{"formula": "(0 0 1) monoclinic Mn2Pd6Ag surface", "sg": "C2/m", "case": "slab thickness = 7.8 Å", "xc": "r²SCAN+rVV10", "remark": "not the ground state; doubtful: it includes the strain energy of another functional's geometry", "E_surf [J/m²]": 2.2}